As measured, NbS2Cl2 (monoclinic, C2/m) has a density of 3.45 g/cm³ (X-ray density).
Q: What does r2SCAN+rVV10 give for NbS$_2$Cl$_2$ (space group C2/c, no. 15)?
A: The density is 3.41 g/cm³, the energy above competing phases is -49 meV/atom and the cohesive energy is 4.39 eV/atom.

Q: What does r2SCAN give for LaAlGe (space group I4$_1$md, no. 109)?
A: The density is 5.60 g/cm³, the energy above competing phases is -85 meV/atom and the states at Fermi level is 0.11 per eV per atom.